We ran SevenNet-l3i5 (machine-learned potential) on Ni₄CaO₈ (R3̄m, no. 166) (+1.5% (0001) biaxial strain, out-of-plane dimension fixed) and found that its min. optical phonon freq. at Γ (imag. as negative) is 117.4 cm-1.

When ScPt2Ga (I4/mmm) is calculated with DFT (PBEsol), the ΔEf is -1.00 eV atom⁻¹.